Computed values

Q: What does r2SCAN give for a substitutional Si impurity at the Y site paired with a H interstitial defect in cubic yttrium(III) oxide (Ia-3, No. 206) (charge +2, on the Y site with 6 O at 2.25 to 2.33 Å) (remark: such values missed their lab check, which had only other elements)?
A: The yttrium 3d initial-state core-level shift (CLS) in binding energy with respect to the pristine crystal, for the one atom with the lower value among 2 inequivalent types 2.4 Å from the center of the defect is 0.68 eV, the initial-state ΔEB(Y 3d) w.r.t. perfect crystal (one atom at r = 2.4 Å from defect center, higher-valued of 2 site types at this r) is 0.77 eV, the Y 3d binding energy shift relative to defect-free bulk in the initial-state approximation (single atom 2.6 Å from the defect centre) is 0.90 eV, the Y 3d binding energy shift relative to defect-free bulk in the initial-state approximation (single atom 4.2 Å from the defect centre) is 0.81 eV, the Y 3d binding energy shift relative to defect-free bulk in the initial-state approximation (single atom 4.6 Å from the defect centre) is 0.44 eV and the Y 3d binding energy shift relative to defect-free bulk in the initial-state approximation (single atom 4.7 Å from the defect centre) is 0.44 eV.